DFT results

Formula	Space group	Functional	Remark	E<sub>f</sub> [eV/atom]
Ag<sub>3</sub>Ga<sub>2</sub>AlSe<sub>6</sub>	I-4, tetragonal	PBEsol	-	-0.46
MnFeNi6	P4/mmm	PBEsol	-	-0.09
Hf<sub>4</sub>AuZnN<sub>2</sub>	P-6m2, hexagonal	PET-MAD-S 1.6 (machine-learned potential)	-	-1.10
ordered Ba<sub>0.5</sub>Ca<sub>0.5</sub>	P4/nmm, tetragonal	vdW-DF3-opt2	doubtful: it includes the strain energy of another functional's geometry	0.03
Sc3Pd2Al2Ga2	Pm	optB88-vdW	doubtful: it includes the strain energy of another functional's geometry	-0.80
Y<sub>3</sub>ZnGa<sub>3</sub>Ge<sub>2</sub>	P-62m, hexagonal	WC	doubtful: it includes the strain energy of another functional's geometry	-0.69
MnFe<sub>2</sub>Pd<sub>4</sub>Ni<sub>5</sub>	P4/mmm, tetragonal	HSE06	-	-0.29
Y<sub>2</sub>Zn<sub>6</sub>Ge<sub>3</sub>	P-62m, hexagonal	vdW-DF-cx	doubtful: it includes the strain energy of another functional's geometry	-0.37